Simulation summary

VMnSiO4 (Pnma) | r2SCAN+U | volume: 11.4 Å³/atom
V2ZrO5 (Cmcm) | r2SCAN+U | volume: 12.3 Å³/atom
Cs3Bi2Cu3S6 (P2/c) | r2SCAN | volume: 29.0 Å³/atom
FeMnNi2H2Te2O12 (P21) | r2SCAN+U | volume: 9.8 Å³/atom
Al2GaFe3 (Pmmm) | r2SCAN | volume: 12.6 Å³/atom
Mn5Ge2SiB (Cmcm) | r2SCAN | volume: 12.1 Å³/atom
SnBi2Te5 (P4/mmm) | r2SCAN+rVV10 | volume: 31.4 Å³/atom
CaSeO4 (Pbcn) | r2SCAN | volume: 12.5 Å³/atom
FeLa2S4 (P-1) | r2SCAN+rVV10 | volume: 23.8 Å³/atom
B26C (P-42m) | SCAN | volume: 7.1 Å³/atom
NiCu2GeP4 (P1) | r2SCAN+rVV10 | volume: 15.5 Å³/atom
BiCrVTi5 (Pmm2) | r2SCAN | volume: 17.4 Å³/atom